First-principles data

rev-vdW-DF2 run on surface decomposition of CH3OH* to CH3O* + H* on the Si termination of tetragonal-phase MoSi2(112) finished: O-H distance in the transition state (breaking bond) = 1.30 Å, magnitude of the transition state's imaginary frequency (rigid slab) = 1147 cm-1, net Bader charge on the adsorbate in the transition state = -0.52 e, zero-point correction to the forward barrier = -0.19 eV